Calculated properties

According to SevenNet-l3i5+D3(BJ) (machine-learned potential), SeAs2O6F2 (P-3) has a B_0 of 27 GPa.